Calculated properties

According to rev-vdW-DF2, the reaction chd* → cyclo[CH2CHCHCHCHCH]* + H* on Ir(111) precovered with 1.9 (Cp) per nm² (1.61 nm² cell, chd: 1,3-cyclohexadiene) (remark: the layer has a lower arrangement that the search missed) has a C-H distance in the transition state (breaking bond) of 1.48 Å, a magnitude of the transition state's imaginary frequency (rigid slab) of 755 cm-1, a net Bader charge on the adsorbate in the transition state of -0.23 e and a zero-point correction to the forward barrier of -0.12 eV. At the r²SCAN-D4//ωB97X-D3(BJ) level, the gas-phase dissociative electron attachment e⁻ + MgCpCl → MgCl⁻ + Cp (remark: not checked against measurements) shows a thermochemical threshold energy at 0 K of 2.05 eV. At the r²SCAN+rVV10 level, hydroxylated α-Al2O3(1-102), with 4.1 terminal OH and 4.1 bridging OH per nm², after adsorbing 3.3 HF per nm² (surface unit cell of 1.22 nm²) (remark: the starting surface has a lower form) shows a mean Bader charge (added F bonded to 1 Al) of -0.88 e and a mean F-Al bond length (added F bonded to 1 Al) of 1.775 Å. According to DFT (r2SCAN), an O atom (bonded to 2 Ga and 1 Zn; 3.69 Å from the defect) at an O vacancy holding two H (charge +2; as one H on metal and a hydroxyl; the missing O was bonded to 4 Zn; nearest metals Zn at 1.8 Å, Zn at 2.1 Å, Zn at 2.7 Å, Zn at 2.9 Å and Ga at 3.5 Å) in amorphous oxide with a metal composition of In:Ga:Zn = 1:3:6 (remark: not checked against measurements; a learned potential made the glass; without the cell's charged background, about 0.2 eV higher per unit of positive charge; with the core hole its sign may differ) has an initial-state O 1s binding-energy shift (relative to its element's mean in the defect-free film) of 0.08 eV and an initial-state O 1s binding-energy shift (relative to the same atom without the defect) of -0.03 eV. According to ωB97M-V/SMD//B3LYP-D4 with 12 explicit outer waters, [Mn(C$_2$H$_3$O$_2$)$_2$(H$_2$O)$_3$](aq) (octahedral, sextet, ligand bound by 3 carboxyl O; ligand, in any protonation state: acetate) (remark: a structure keeps a stray imaginary mode) has a total intrinsic atomic orbital charge on the outer waters of -0.02 e. At the r²SCAN on PBEsol geometries level, substitutional Ti (Ta site) at the mixed-character 1/2⟨111⟩ dislocation with 71° between line and Burgers vector in Ta (tantalum metal) in Im$\bar{3}$m, no. 229 (dislocation with b = 1/2⟨111⟩ lying along ⟨111⟩ in the (110) slip plane, defect–image distance 8.5 Å along the line) (remark: this method missed its lab check) shows a binding energy to the dislocation (positive if they attract) of 0.36 eV. According to r²SCAN+rVV10, a gain peak (mostly the symmetric C-H stretch of CH3 bonded to N) in the infrared difference spectrum (after less before, reacting groups only, field normal to the surface, 20 cm-1 line width) of the step Ge-O-H* + Hf(NMe2)4 → Ge-O-Hf(NMe2)3* + HNMe2 (earlier: GeCl4 binds at O-H and loses Cl as HCl, then H2O replaces the grafted group's Cl with OH, releasing HCl (three times)) on hydroxylated α-cristobalite SiO$_2$(101) (single silanols, 4.9 OH/nm²) (1.6 nm² supercell) (remark: not checked against measurements; the product may have lower forms) has an infrared intensity gained (per cell, as that of one line of the same height) of 150 km/mol. According to r²SCAN+rVV10, the removal of one surface atom as NH3(g) on (0001) face of β-Si$_3$N$_4$ (6.0 OH + 6.0 NH per nm²) after adsorption of 1.3 HF per nm² (surface unit cell of 1.50 nm²) (remark: not checked against measurements; a rebuilt layer, which a real surface needn't reach; an upper bound; the starting surface has a lower form) has a removal energy (at the easiest site found, with any ligands taken from the surface) of 0.73 eV.